Task: estimate the r2SCAN+D3(BJ)+SOC result for a (1 1 0) slab of tetragonal Cu1 Hf1 Ti1 (I4mm, tetragonal) (6.4 Å slab) (remark: doubtful: it includes the strain energy of another functional's geometry).
Answer: surface energy 2.46 J/m^2

Task: estimate the r2SCAN+rVV10 result for a (1 1 0) slab of tetragonal Al3 Mn4 Ta1 (P4/mmm, tetragonal) (10.6 Å slab).
Answer: surface energy 1.96 J/m^2

Q: What does optB88-vdW give for a (1 1 0) slab of monoclinic C1 N3 Ti4 (P2/c, monoclinic) (7.6 Å slab) (remark: doubtful: it includes the strain energy of another functional's geometry)?
A: The surface energy is 2.44 J/m^2.

Task: estimate the PBEsol result for a (0 0 1) slab of orthorhombic Co1 Ge1 (Pnma, orthorhombic) (9.1 Å slab).
Answer: surface energy 2.06 J/m^2

Task: estimate the r²SCAN result for the (11-20) surface of Pt4Cu3Al3 (P3m1) (4.2 Å film).
Answer: surface energy 1.46 J/m^2

Q: What does TM give for a (1 1 0) slab of orthorhombic C1 O3 Sr1 (Ama2, orthorhombic) (10.7 Å slab) (remark: doubtful: it includes the strain energy of another functional's geometry)?
A: The surface energy is 0.33 J/m^2.

Task: estimate the r²SCAN result for the (110) surface of V3P (I-4) (13.1 Å film).
Answer: surface energy 2.22 J/m^2

Task: estimate the PBEsol result for a (0 0 1) slab of orthorhombic H1 N1 Sr1 (Cmcm, orthorhombic) (8.1 Å slab).
Answer: surface energy 0.35 J/m^2

Task: estimate the r²SCAN result for a (11-20) slab of hexagonal Ca1 Ga1 Pt1 (P-6m2, hexagonal) (8.6 Å slab).
Answer: surface energy 1.06 J/m^2

Q: What does r²SCAN give for a (10-10) slab of trigonal Al2 La1 Mg1 Pt2 (P-3m1, trigonal) (11.4 Å slab)?
A: The surface energy is 1.65 J/m^2.

Task: estimate the GAM result for a (10-11) slab of rhombohedral Mo4 V1 W8 (R-3m, rhombohedral) (11.4 Å slab) (remark: doubtful: it includes the strain energy of another functional's geometry).
Answer: surface energy 4.46 J/m^2

Task: estimate the PBEsol result for a (1 1 0) slab of monoclinic Br2 Cs2 I4 Nb1 (C2/m, monoclinic) (6.8 Å slab).
Answer: surface energy 0.09 J/m^2

Task: estimate the HSE06 result for a (1 1 0) slab of tetragonal Hf1 N5 Y4 (I4/m, tetragonal) (10.7 Å slab) (remark: doubtful: it includes the strain energy of another functional's geometry).
Answer: surface energy 1.81 J/m^2

Task: estimate the HSE06 result for a (1 0 0) slab of tetragonal Al1 N1 Ni1 O1 (P4/nmm, tetragonal) (5.3 Å slab) (remark: doubtful: it includes the strain energy of another functional's geometry).
Answer: surface energy 0.48 J/m^2

Q: What does HSE03 give for a (11-20) slab of rhombohedral C2 Hf1 Ta1 V1 (R3m, rhombohedral) (9.3 Å slab) (remark: doubtful: it includes the strain energy of another functional's geometry)?
A: The surface energy is 3.17 J/m^2.

Task: estimate the optPBE-vdW result for the (100) surface of CsRb4F5 (C2/m) (11.6 Å film) (remark: doubtful: it includes the strain energy of another functional's geometry).
Answer: surface energy 0.58 J/m^2

Task: estimate the r²SCAN result for a (1 1 0) slab of tetragonal Mn1 Mo1 Sc2 (P4mm, tetragonal) (8.5 Å slab).
Answer: surface energy 1.54 J/m^2

Task: estimate the vdW-DF3-opt1 result for a (1 0 0) slab of orthorhombic Bi1 Ga1 Sr1 (Pnma, orthorhombic) (12.5 Å slab) (remark: doubtful: it includes the strain energy of another functional's geometry).
Answer: surface energy 0.77 J/m^2

Q: What does vdW-DF3-opt1 give for a (0 1 0) slab of monoclinic Al3 Zn1 (C2/m, monoclinic) (7.0 Å slab) (remark: doubtful: it includes the strain energy of another functional's geometry)?
A: The surface energy is 1.02 J/m^2.

Task: estimate the HSE06 result for a (1 0 0) slab of monoclinic Ag1 W6 (C2/m, monoclinic) (9.4 Å slab) (remark: doubtful: it includes the strain energy of another functional's geometry).
Answer: surface energy 3.62 J/m^2

Q: What does PBEsol give for the (11-20) surface of NbW2AlN4 (P3m1) (7.5 Å film)?
A: The surface energy is 1.60 J/m^2.

Q: What does PET-OMat-S (machine-learned potential) give for a (10-11) slab of Ru (10.2 Å slab)?
A: The surface energy is 2.91 J/m^2.

Q: What does PET-OMat-S (machine-learned potential) give for the (11-20) surface of Pt3Ni4 (R-3m) (6.6 Å film)?
A: The surface energy is 2.04 J/m^2.

Q: What does SevenNet-l3i5 (machine-learned potential) give for a (1 1 0) slab of orthorhombic Ca1 Cu2 Ga4 Y1 (Amm2, orthorhombic) (8.9 Å slab)?
A: The surface energy is 1.04 J/m^2.

Q: What does SCAN+rVV10 give for the (110) surface of Nb5S2 (I4/mmm) (7.1 Å film) (remark: doubtful: it includes the strain energy of another functional's geometry)?
A: The surface energy is 1.81 J/m^2.

Q: What does r2SCAN+SOC give for a (1 1 0) slab of tetragonal Al3 Cu2 Rh1 (P4/mmm, tetragonal) (10.7 Å slab) (remark: doubtful: it includes the strain energy of another functional's geometry)?
A: The surface energy is 1.26 J/m^2.

Task: estimate the HSE06 result for the (100) surface of Pt2AgB (P21/m) (11.2 Å film) (remark: doubtful: it includes the strain energy of another functional's geometry).
Answer: surface energy 1.48 J/m^2

Task: estimate the vdW-DF3-opt1 result for a (1 0 0) slab of tetragonal Cs2 H4 Pt1 (P4<sub>2</sub>/mnm, tetragonal) (9.1 Å slab) (remark: doubtful: it includes the strain energy of another functional's geometry).
Answer: surface energy 0.25 J/m^2

Q: What does PBEsol give for a (1 0 0) slab of tetragonal ordered Cd<sub>0.5</sub>Zn<sub>0.5</sub>S (P-4m2, tetragonal) (13.8 Å slab)?
A: The surface energy is 0.46 J/m^2.

Task: estimate the HSE12s result for a (0 1 0) slab of orthorhombic As1 Se1 Y1 (Pnma, orthorhombic) (7.7 Å slab) (remark: doubtful: it includes the strain energy of another functional's geometry).
Answer: surface energy 0.89 J/m^2

Q: What does PBEsol give for a (1 1 0) slab of monoclinic F8 Mg1 Y2 (C2/m, monoclinic) (11.0 Å slab)?
A: The surface energy is 1.05 J/m^2.

Task: estimate the PET-MAD-S 1.6 (machine-learned potential) result for a (1 1 0) slab of tetragonal Cs5 F4 H1 (I4/m, tetragonal) (13.4 Å slab).
Answer: surface energy 0.24 J/m^2